Computed values

Q: What does r²SCAN+U+rVV10 give for Rb3Mn2Cl9 (C2/c)?
A: The energy above hull is 28 meV/atom and the density is 3.10 g/cm³.

Q: What does r2SCAN give for gamma-BaAlF5?
A: The distance to the next valence band is 0.00 eV.

Task: estimate the r2SCAN result for ScGa5Al (P4/mmm).
Answer: electrons per atom (filled shells, Sc 3d) 2.0, band centre from the Fermi level (filled shells, Sc 3d) -2.60 eV, electrons per atom (filled shells, Ga 4s) 1.2, band centre from the Fermi level (filled shells, Ga 4s) -6.16 eV, electrons per atom (filled shells, Ga 4p) 2.0 and band centre from the Fermi level (filled shells, Ga 4p) -3.95 eV

Q: What does r²SCAN+rVV10 shifted to the HSE06 gap give for C4H4Cl4O3 (P21/c)?
A: The refractive index at long wavelengths is 1.66, the electronic permittivity is 2.76, the refractive index at 589 nm is 1.68, the birefringence at long wavelengths is 0.206, the birefringence at 589 nm is 0.219 and the Abbe number is 56.

Task: estimate the r²SCAN+U result for Zn2MnNpO6 (R-3).
Answer: energy of formation -2.3 eV/atom

Q: What does r²SCAN+rVV10 shifted to the HSE06 gap give for C24H28N2O6 (P-1)?
A: The refractive index at 589 nm (at 15° from a) is 1.56, the refractive index at 589 nm (at 31° from b) is 1.87 and the refractive index at 589 nm (at 14° from c) is 1.92.

Q: What does r2SCAN give for Hf3Zr2Ni2 (C2/m)?
A: The elastic constant (C11) is 195 GPa, the elastic constant (C12) is 80.8 GPa, the elastic constant (C13) is 96.0 GPa, the elastic constant (C22) is 189 GPa, the elastic constant (C23) is 92.9 GPa and the elastic constant (C33) is 191 GPa.

Task: estimate the r2SCAN result for Y2Fe5B4 (Fmmm).
Answer: shear modulus 91.1 GPa, Young's modulus 230 GPa, Poisson ratio 0.26, density 6.35 g/cm³, hydrostatic bulk modulus 160 GPa and universal anisotropy index 0.48

Q: What does r2SCAN give for Ta2Ni3Zn (P6_3/mmc)?
A: The colour CIELAB (L*) is 82, the colour CIELAB (a*) is -1, the colour CIELAB (b*) is 2 and the colour CIELAB (C*) is 2.

Q: What does r2SCAN give for BaSr4Pd (C2/m)?
A: The plasma frequency is 1.78 eV, the rms Fermi velocity is 3.00 ×10⁵ m/s, the resistivity times mean free path is 50.7 ×10⁻¹⁶ Ω m², the lowest plasma frequency is 1.58 eV, the highest plasma frequency is 1.99 eV and the resistivity times mean free path along best axis is 42.6 ×10⁻¹⁶ Ω m².

Task: estimate the r2SCAN result for Hf2Se3 (P2_1/m).
Answer: elastic constant (C11) 85.3 GPa, elastic constant (C12) 24.9 GPa, elastic constant (C13) 47.0 GPa, elastic constant (C22) 119 GPa, elastic constant (C23) 50.0 GPa and elastic constant (C33) 119 GPa

Q: What does r2SCAN give for BaPaNbO6 (P-31c)?
A: The electron mass (in the ab plane) is 5.7 m_e and the electron mass (along c) is 34 m_e.